DFT results

crystal  space group  system  functional  remark  result
tetragonal ordered Mg0.5Zn0.5Se  P-4m2, #115  Co_Mg, chemically ordered alloy  r²SCAN+rVV10  -  Bader charge on Co for defect charge state q = +1 0.91 e; Bader charge on Co for defect charge state q = 0 0.85 e; Bader charge on Co for defect charge state q = -1 0.54 e
clean CoO(100)  -  top Co atom (originally bonded to 5 O) carrying 2 Cl and 2 py (the surface has 2 H on its O atoms; py = pyridine), simulation cell with a 1.42 nm² cross-section parallel to the surface  r²SCAN+rVV10  a state may be metastable  Bader charge on Co 1.21 e; total net charge on the ligands (Bader) -1.31 e; distance the Co atom is displaced outwards 2.20 Å; shortest surface bond of the Co atom 1.93 Å; number of bonds still linking the Co atom to the surface 1